Relaxed structures from a DFT study of CCCC adsorbed on Sc/Si-terminated ScSi(010) (axes c < a < b)

They can include metastable forms and reference structures, such as a clean host or a free molecule. Learned potentials proposed many of the starting structures, and made any amorphous part.

A slab (C4Sc32Si32), relaxed in rev-vdW-DF2 with the first 32 atoms held:
68
Lattice="10.8048 0 0 -0.896 10.7675 0 0 0 22.5" pbc="T T F"
Sc 0.619 0.673 6
Sc 6.022 0.673 6
Sc 3.096 3.365 6
Sc 8.499 3.365 6
Sc 0.171 6.057 6
Sc 5.574 6.057 6
Sc 2.648 8.749 6
Sc 8.051 8.749 6
Si 3.321 0.673 6.562
Si 8.723 0.673 6.562
Si 0.395 3.365 6.562
Si 5.798 3.365 6.562
Si 2.873 6.057 6.562
Si 8.275 6.057 6.562
Si -0.053 8.749 6.562
Si 5.35 8.749 6.562
Si 4.559 2.019 8.182
Si 9.961 2.019 8.182
Si 1.634 4.711 8.182
Si 7.036 4.711 8.182
Si 4.111 7.403 8.182
Si 9.514 7.403 8.182
Si 1.186 10.095 8.182
Si 6.588 10.095 8.182
Sc 1.858 2.019 8.744
Sc 7.26 2.019 8.744
Sc 4.335 4.711 8.744
Sc 9.738 4.711 8.744
Sc 1.41 7.403 8.744
Sc 6.812 7.403 8.744
Sc 3.887 10.095 8.744
Sc 9.289 10.095 8.744
Sc 9.965 1.976 10.91
Sc 1.684 4.699 10.938
Sc 6.986 4.723 10.938
Sc 9.51 7.446 10.91
Sc 4.513 2.027 10.951
Sc 4.157 7.395 10.951
Sc 1.173 10.134 10.954
Sc 6.601 10.055 10.954
Si 7.205 1.948 11.436
Si 9.737 4.711 11.407
Si 1.465 7.474 11.436
Si 1.84 2.029 11.548
Si 6.829 7.393 11.547
Si 3.887 10.095 11.489
Si 4.335 4.711 11.559
Si 9.289 10.095 11.561
Si 8.43 3.359 12.816
Si 0.24 6.064 12.817
Si 0.621 0.637 13.188
Si 6.012 0.661 13.158
Si 3.085 3.369 13.231
Si 5.584 6.053 13.231
Si 2.657 8.761 13.159
Si 8.049 8.785 13.188
Sc 3.317 0.671 13.611
Sc 5.857 3.345 13.63
Sc 2.813 6.077 13.63
Sc 5.353 8.751 13.611
Sc 8.724 0.9 13.748
Sc 0.232 3.337 13.673
Sc 8.436 6.085 13.672
Sc -0.055 8.523 13.748
C 8.898 2.928 14.671
C -0.232 6.495 14.672
C 9.321 4.204 15.054
C 10.15 5.22 15.055

A slab (C4Sc32Si32), relaxed in rev-vdW-DF2 with the first 32 atoms held:
68
Lattice="10.8048 0 0 -0.896 10.7675 0 0 0 22.5" pbc="T T F"
Sc 0.619 0.673 6
Sc 6.022 0.673 6
Sc 3.096 3.365 6
Sc 8.499 3.365 6
Sc 0.171 6.057 6
Sc 5.574 6.057 6
Sc 2.648 8.749 6
Sc 8.051 8.749 6
Si 3.321 0.673 6.562
Si 8.723 0.673 6.562
Si 0.395 3.365 6.562
Si 5.798 3.365 6.562
Si 2.873 6.057 6.562
Si 8.275 6.057 6.562
Si -0.053 8.749 6.562
Si 5.35 8.749 6.562
Si 4.559 2.019 8.182
Si 9.961 2.019 8.182
Si 1.634 4.711 8.182
Si 7.036 4.711 8.182
Si 4.111 7.403 8.182
Si 9.514 7.403 8.182
Si 1.186 10.095 8.182
Si 6.588 10.095 8.182
Sc 1.858 2.019 8.744
Sc 7.26 2.019 8.744
Sc 4.335 4.711 8.744
Sc 9.738 4.711 8.744
Sc 1.41 7.403 8.744
Sc 6.812 7.403 8.744
Sc 3.887 10.095 8.744
Sc 9.289 10.095 8.744
Sc 4.576 1.998 10.923
Sc 1.643 4.721 10.947
Sc 7.058 4.696 10.923
Sc 4.102 7.393 10.947
Sc 9.491 7.417 10.923
Sc 1.17 10.115 10.923
Sc 9.975 2.034 10.956
Sc 6.575 10.08 10.956
Si 1.864 2.035 11.511
Si 7.278 2.002 11.511
Si 4.353 4.695 11.481
Si 9.753 4.718 11.511
Si 1.392 7.419 11.481
Si 6.797 7.396 11.511
Si 3.881 10.078 11.51
Si 9.271 10.111 11.511
Si 3.153 3.342 13.091
Si 5.602 6.003 13.091
Si 0.144 6.111 13.092
Si 2.592 8.772 13.091
Si 6.027 0.628 13.175
Si 0.614 0.718 13.175
Si 8.545 3.363 13.176
Si 8.005 8.75 13.175
Sc 3.321 0.673 13.584
Sc 8.723 0.673 13.611
Sc 5.825 3.34 13.572
Sc 8.275 6.057 13.584
Sc -0.08 8.774 13.572
Sc 2.873 6.057 13.706
Sc 0.525 3.506 13.824
Sc 5.22 8.609 13.824
C 1.621 4.695 15.448
C 4.124 7.419 15.449
C 2.413 5.556 15.946
C 3.332 6.557 15.946

A slab (C4Sc32Si32), relaxed in rev-vdW-DF2 with the first 32 atoms held:
68
Lattice="10.8048 0 0 -0.896 10.7675 0 0 0 22.5" pbc="T T F"
Sc 0.619 0.673 6
Sc 6.022 0.673 6
Sc 3.096 3.365 6
Sc 8.499 3.365 6
Sc 0.171 6.057 6
Sc 5.574 6.057 6
Sc 2.648 8.749 6
Sc 8.051 8.749 6
Si 3.321 0.673 6.562
Si 8.723 0.673 6.562
Si 0.395 3.365 6.562
Si 5.798 3.365 6.562
Si 2.873 6.057 6.562
Si 8.275 6.057 6.562
Si -0.053 8.749 6.562
Si 5.35 8.749 6.562
Si 4.559 2.019 8.182
Si 9.961 2.019 8.182
Si 1.634 4.711 8.182
Si 7.036 4.711 8.182
Si 4.111 7.403 8.182
Si 9.514 7.403 8.182
Si 1.186 10.095 8.182
Si 6.588 10.095 8.182
Sc 1.858 2.019 8.744
Sc 7.26 2.019 8.744
Sc 4.335 4.711 8.744
Sc 9.738 4.711 8.744
Sc 1.41 7.403 8.744
Sc 6.812 7.403 8.744
Sc 3.887 10.095 8.744
Sc 9.289 10.095 8.744
Sc 4.559 2.019 10.949
Sc 9.961 2.019 10.893
Sc 7.053 4.709 10.936
Sc 1.7 4.764 10.945
Sc 9.513 7.403 10.943
Sc 6.523 10.042 10.945
Sc 1.169 10.096 10.936
Sc 4.111 7.403 10.976
Si 7.213 1.954 11.439
Si 1.906 2.084 11.439
Si 9.832 4.768 11.449
Si 9.195 10.037 11.449
Si 4.384 4.697 11.544
Si 1.404 7.429 11.529
Si 6.818 7.376 11.529
Si 3.838 10.108 11.544
Si 0.583 0.675 12.78
Si 8.535 3.363 12.78
Si 5.945 0.649 13.191
Si 3.173 3.389 13.191
Si 5.603 6.02 13.213
Si 0.189 6.07 13.203
Si 8.033 8.735 13.203
Si 2.619 8.785 13.213
Sc 8.721 0.782 13.629
Sc 0.398 3.256 13.629
Sc 8.295 5.974 13.618
Sc 2.879 6.081 13.619
Sc 5.343 8.725 13.619
Sc -0.073 8.831 13.618
Sc 3.024 0.734 13.786
Sc 6.094 3.304 13.786
C 0.862 1.022 14.666
C 8.256 3.017 14.666
C 10.477 1.62 15.108
C 9.446 2.418 15.108
